{"compound": "aqueous [Hf(C5H7NO4)(OH)2(H2O)2]", "system": "distorted pentagonal bipyramidal, singlet, ligand bound by 1 amine N and 2 carboxyl O; ligand, in any protonation state: L-glutamate", "method": "ωB97M-V/SMD//B3LYP-D4 with no outer waters", "min. WBI, Hf–O(ligand carboxyl)": 0.48, "largest Wiberg index of the Hf–O bonds to carboxyl donor atoms": 0.52, "Wiberg bond order between hafnium and the ligand's amine nitrogen": 0.34, "minimum Hf–OH Wiberg bond order": 0.80, "highest Wiberg bond index (WBI) between Hf and a hydroxide ligand": 0.85, "lowest Hf–O(H2O) WBI": 0.30}